We ran r2SCAN+D3(BJ) on a 2D sheet of Pt5Se9Te in Cm (N = 2 layers) and found that its mean nearest-neighbour (NN) spacing is 2.517 Å, its vertical distance between the top and bottom atoms is 8.312 Å and its mean interlayer d-spacing is 5.440 Å.